formula, symmetry, method, result, experimental value
cadmium(II) telluride, "Ima2, orthorhombic", r²SCAN+rVV10, ρ 5.11 g cm⁻³; crystal binding energy relative to isolated atoms 2.34 eV/atom, "CdTe (cubic, F-43m): density = 5.86 g/cm³; CdTe (β, F-43m): cohesive energy = 2.08 eV per atom (298 K)"
Cs3 F5 Sn1, "Ibam, orthorhombic", DFT (r2SCAN), ρ 4.26 g cm⁻³; energy above the convex hull of competing phases 19 meV per atom; crystal binding energy relative to isolated atoms 3.84 eV/atom, -
F3 La1 Mg2 O3 Sr1, "Pmc21, orthorhombic", hybrid DFT (HSE06), volume 12.6 A^3/atom, -
C1 Se2 Ti2, "P-3m1, trigonal", DFT (r2SCAN), ρ 5.15 g cm⁻³; energy above the convex hull of competing phases 108 meV per atom; crystal binding energy relative to isolated atoms 5.47 eV/atom; density of states at the Fermi level 0.29 per eV per atom, -
O8 V1 Y1 Zr2, "I-4, tetragonal", DFT (r2SCAN), ΔE_f -3.44 eV/atom, -
Fe1 Ni19 O20, "P-1, triclinic", r²SCAN+U, B_0 210 GPa, -
C2S, "R-3, rhombohedral", DFT (r2SCAN), calculated band gap 4.53 eV, -
O5 Rb1 Ta1 Ti1, "Pnma, orthorhombic", hybrid DFT (HSE06), ΔE_f -2.88 eV/atom, -